Calculations on Mo4Cu (I4/m, No. 87) (in the unit cell of Mo4Ag) with rev-vdW-DF2 yield a computed band gap of 0.00 eV.
With HSE06+D3(BJ), we obtain for ZrSn2S4Se2 (Cm, No. 8) (+1.5% isotropic strain within the (010) plane) a computed band gap of 0.97 eV.